Calculated properties

Compound, Space group, System, Method, Remark, Result
MgZnTe2, P3m1, +1.2% biaxial strain in the (0001) plane, LDA, -, reciprocal of the direction-averaged inverse hole effective mass 0.305 m_e; energy relative to the unstrained structure 2.204 meV atom⁻¹; mean in-plane normal stress in the tension-positive convention 0.953 GPa
In4AlP5, "R3m, #160", -, vdW-DF-cx, -, reciprocal of the direction-averaged inverse hole effective mass 0.192 m_e
PbMgS2, "R3m, #160", under an applied pressure of 1.5 GPa, GGA-PBEsol, -, reciprocal of the direction-averaged inverse hole effective mass 0.689 m_e
MgHf2O5, "Cmcm, #63", -, r²SCAN, doubtful, reciprocal of the direction-averaged inverse hole effective mass 1.039 m_e
Cu4In3GaO8, "P2/m, #10", +1% strain applied along the [100] axis, GGA-PBEsol, doubtful, reciprocal of the direction-averaged inverse hole effective mass 2.710 m_e
Ca3AsPO8, R3m, -, GGA-PBE, doubtful, reciprocal of the direction-averaged inverse hole effective mass 2.829 m_e
SnO, Cmc21, -, rev-vdW-DF2, -, reciprocal of the direction-averaged inverse hole effective mass 0.878 m_e
HfGeO4, P21/c, -, LAK, -, reciprocal of the direction-averaged inverse hole effective mass 1.855 m_e
ZrTiO4, "P21/m, #11", under an applied pressure of 15 GPa, GGA-PBEsol, doubtful, reciprocal of the direction-averaged inverse hole effective mass 1.146 m_e
LiAlTe2, "R3m, #160", -, r²SCAN, -, reciprocal of the direction-averaged inverse hole effective mass 0.579 m_e
tetragonal PbTiO3, "P4mm, #99", -, r²SCAN, -, reciprocal of the direction-averaged inverse hole effective mass 0.505 m_e
w-BN, "P63mc, #186", -, WC, -, reciprocal of the direction-averaged inverse hole effective mass 0.697 m_e
Cu3In2AlO6, C2/m, "+3% biaxial strain in the (001) plane, other dimensions held", GGA-PBE, doubtful: the gap is so narrow that the bands may be inverted, reciprocal of the direction-averaged inverse hole effective mass 2.688 m_e
LaPb2TaO6, "C2/m, #12", -, GGA-PBE, -, reciprocal of the direction-averaged inverse hole effective mass 0.877 m_e
MgSiN2, "R3m, #160", -3% biaxial strain parallel to (0001), rSCAN, doubtful, reciprocal of the direction-averaged inverse hole effective mass 0.929 m_e
marcasite-type FeP2, "Pnnm, #58", +1.5% biaxial strain parallel to (001), GGA-PBEsol, doubtful, reciprocal of the direction-averaged inverse hole effective mass 3.590 m_e; energy relative to the unstrained structure 8.896 meV atom⁻¹